| Compound | Space group | Theory | Result |
|---|---|---|---|
| PtTi4Al5 | P4/m | DFT-r2SCAN | average volume per atom 15.8 Å³/atom |
| ordered GaSb0.25P0.75 | P63mc | DFT-HSE06 | calculated minimum direct band gap 1.275 eV |
| strontium gold sulfide (SrAuS2) | R-3m | DFT (LDA) | calculated bandgap energy 0.00 eV |
| Li2PbO3 | Cmc21 | DFT-PBEsol | calculated minimum direct band gap 1.111 eV |